At the PET-OMat-S (machine-learned potential) level, NaLiZnS2 (Cm) (on the lattice of NaLiMnS2) shows a Voigt–Reuss–Hill shear modulus of 20.31 GPa, a modulus of elasticity (Hill average) of 50.63 GPa, a Hill-averaged Poisson ratio of 0.247, a polycrystalline P-wave velocity of 4.705 km/s, an isotropic aggregate VS of 2.729 km/s and a Debye temperature from elastic constants of 335.4 K. According to r2SCAN meta-GGA, In3AlNP3 (Amm2) has a Voigt–Reuss–Hill shear modulus of 34.92 GPa, a modulus of elasticity (Hill average) of 91.48 GPa, a Hill-averaged Poisson ratio of 0.310, an empirical Vickers hardness estimate of 5.273 GPa, a polycrystalline P-wave velocity of 5.222 km/s and an isotropic aggregate VS of 2.741 km/s. According to SevenNet-0 (machine-learned potential), ZnIn4P4Se (R3m, No. 160) has a Voigt–Reuss–Hill shear modulus of 27.03 GPa, a modulus of elasticity (Hill average) of 69.60 GPa, a stiffness matrix element C11 of 94.40 GPa, a stiffness matrix element C12 of 37.20 GPa, a stiffness matrix element C13 of 33.49 GPa and a stiffness matrix element C33 of 93.86 GPa. At the PET-OMat-S (machine-learned potential) level, Cd3HgZn3S7 (R3m, No. 160) shows a Voigt–Reuss–Hill shear modulus of 22.12 GPa, a modulus of elasticity (Hill average) of 58.80 GPa, a stiffness matrix element C11 of 88.60 GPa, a stiffness matrix element C12 of 39.59 GPa, a stiffness matrix element C13 of 38.03 GPa and a stiffness matrix element C33 of 108.6 GPa.